Computed values

TlAl5Cr2O12 (R-3) by r²SCAN+rVV10 → volume 10.3 Å³/atom
B₄Ir₉Sn₅ (P6̄2m) by PBE → volume 15.8 Å³/atom
ClF₅Na₄ (R3̄m) by r²SCAN+rVV10 → volume 13.4 Å³/atom
double perovskite Ba₂MgO₆Te by HSEsol → volume 13.0 Å³/atom